DFT results

(001)-oriented Nb5CN4 surface [I4/m], d_slab = 4.4 Å
functional: PBE
mean distance to the nearest neighbour: 2.154 Å
distance between the film's outermost nuclei: 2.710 Å
shortest distance between two atoms: 2.144 Å

As2O3 [Fdd2], two-dimensional crystal, thickness of 3 layers
functional: r²SCAN+D3(BJ)
mean distance to the nearest neighbour: 1.782 Å
height between the outermost atoms: 10.61 Å
mean spacing of the layers: 4.488 Å

(100)-oriented HfPtSi2 surface [Pmn2_1], d_slab = 4.1 Å
functional: PBE
mean distance to the nearest neighbour: 2.507 Å
distance between the film's outermost nuclei: 2.351 Å
shortest distance between two atoms: 2.429 Å

(11-20)-oriented Ga3Al2Sb5 surface [R3m], d_slab = 8.8 Å
functional: PBE
mean distance to the nearest neighbour: 2.683 Å
distance between the film's outermost nuclei: 7.232 Å
shortest distance between two atoms: 2.669 Å

Si2N2O, (010) film, about 8 Å thick, with As for the outermost N
functional: PBEsol
mean distance to the nearest neighbour: 1.720 Å
height between the outermost atoms: 8.695 Å
distance from a replaced site to the nearest atom of the rest of the film: 2.191 Å

W2MoS6 [Cm], two-dimensional crystal, layer number N = 1
functional: rVV10
mean distance to the nearest neighbour: 2.435 Å
height between the outermost atoms: 3.166 Å
lattice constant a: 3.214 Å
lattice constant b: 16.69 Å

Ta2NbN3, (10-10) film, about 9 Å thick (on the ordered crystal's own axes), with P for the outermost N
functional: PBEsol
mean distance to the nearest neighbour: 2.154 Å
height between the outermost atoms: 9.561 Å
distance from a replaced site to the nearest atom of the rest of the film: 2.526 Å

(110)-oriented ScInAl2N4 surface [Imma], d_slab = 8.7 Å
functional: PBEsol
mean distance to the nearest neighbour: 2.075 Å
distance between the film's outermost nuclei: 6.827 Å
shortest distance between two atoms: 1.979 Å

BAs [P6_3/mmc], two-dimensional crystal, layer number N = 1
functional: rev-vdW-DF2
mean distance to the nearest neighbour: 1.956 Å
height between the outermost atoms: 0.000 Å
lattice constant a: 3.387 Å

(110)-oriented MnNi2Si surface [Fm-3m], d_slab = 6.0 Å
functional: PBE
mean distance to the nearest neighbour: 2.411 Å
distance between the film's outermost nuclei: 4.426 Å
shortest distance between two atoms: 2.357 Å

YAl3N4 [C2/m], (100) surface, 9.9 Å film
functional: PBE
mean distance to the nearest neighbour: 1.962 Å
distance between the film's outermost nuclei: 8.965 Å
shortest distance between two atoms: 1.773 Å

(010)-oriented ZrTiGe2 surface [Amm2], d_slab = 3.9 Å
functional: PBE
mean distance to the nearest neighbour: 2.688 Å
distance between the film's outermost nuclei: 2.253 Å
shortest distance between two atoms: 2.645 Å